r2SCAN run on YLuAl2O6 in R32 (remark: doubtful: it includes the strain energy of another functional's geometry) finished: formation energy = -3.6 eV/atom
r2SCAN run on In2O3 in Pbcn, No. 60 finished: formation energy = -1.8 eV/atom [observed: In2O3 (Ia-3): formation enthalpy -221.3 kcal/mol (298 K)]
SevenNet-0 (machine-learned potential) run on Pd3PtTe4 in P-3m1, No. 164 finished: formation energy = -0.4 eV/atom
r2SCAN+D3(BJ) run on CuSnO2 in P4mm finished: formation energy = -0.9 eV/atom
LDA run on Na2PtH4 in I4/mmm, No. 139 finished: formation energy = -0.5 eV/atom
LDA run on PbGeO2 in Pc, No. 7 (remark: doubtful: it includes the strain energy of another functional's geometry) finished: formation energy = -1.4 eV/atom
SevenNet-0 (machine-learned potential) run on FeCo3 in P2/m, No. 10 finished: formation energy = 0.0 eV/atom
PBE run on W3Fe3Ge2 in Pmmm, No. 47 finished: formation energy = 0.2 eV/atom
MACE-MPA-0+D3(BJ) (machine-learned potential) run on La2SO6 in C2/c, No. 15 finished: formation energy = -3.0 eV/atom
PBE run on TaWMo2P4 in Amm2 (remark: doubtful: it includes the strain energy of another functional's geometry) finished: formation energy = -0.7 eV/atom
PBEsol run on MgY2C2 in P-6m2, No. 187 finished: formation energy = 0.2 eV/atom
SevenNet-0 (machine-learned potential) run on AlIn2Ga3Sb6 in C222, No. 21 finished: formation energy = 0.0 eV/atom
PBE run on L12 AgPt3 in Pm-3m finished: formation energy = 0.0 eV/atom
PBEsol run on MgCdI3Cl, 2D sheet finished: formation energy = -1.1 eV/atom
LDA run on AgCrS2 in R3m, No. 160 (remark: doubtful: it includes the strain energy of another functional's geometry) finished: formation energy = -0.5 eV/atom
r2SCAN run on TiCoSi in P-62m (remark: doubtful: it includes the strain energy of another functional's geometry) finished: formation energy = -0.7 eV/atom
PBE run on Cu2SeSO8 in Amm2, No. 38 (remark: doubtful: it includes the strain energy of another functional's geometry) finished: formation energy = -0.7 eV/atom
PBEsol run on Al8Sb7As in Fmm2, No. 42 finished: formation energy = -0.1 eV/atom
PBEsol run on Cd4Hg2SeS5 in P3m1, No. 156 finished: formation energy = -0.5 eV/atom
LAK run on ScInAl2O6 in R3, No. 146 finished: formation energy = -3.1 eV/atom
RPBE run on rock-salt HfN in Fm-3m (remark: doubtful: it includes the strain energy of another functional's geometry) finished: formation energy = -1.5 eV/atom [observed: formation enthalpy -88.24 kcal/mol (cubic)]
PBE run on MgPb4SnS6 in P2/m, No. 10 finished: formation energy = -0.6 eV/atom
rVV10 run on SnSb2Te4 in R-3m, No. 166, 2D sheet, 1 ML finished: formation energy = -0.1 eV/atom
PBEsol run on Hf2GeSiO8 in C2/m, No. 12 finished: formation energy = -2.8 eV/atom